Simulation summary

Q: What does transition-state theory on ωB97M-V//r2SCAN+rVV10 give for the reaction Ru(tmm)(CO)3 → Ru(tmm)(CO)2* + CO (Ru(tmm)(CO)3 = tricarbonyl(trimethylenemethane)ruthenium) at a full inhibitor layer of methanesulfonic acid (bound by MeSO3H + OH* → CH3SO3* + H2O; 3.4 per nm²) on a-SiO₂ with a surface OH coverage of 4.1 per nm² (1.45 nm² supercell, gas pressure 10 Pa) (remark: not checked against measurements; from a constrained structure, not a true saddle; one patch of a glass that a learned potential made; the constraint may raise the top; the slab has a lower form; with estimated vibrations)?
A: The log10 of the site-normalized net reaction rate in s⁻¹ at 150 °C, with competing channels neglected is -30.6, the log10 of the site-normalized net reaction rate in s⁻¹ at 250 °C, with competing channels neglected is -25.1 and the log10 of the site-normalized net reaction rate in s⁻¹ at 350 °C, with competing channels neglected is -21.3.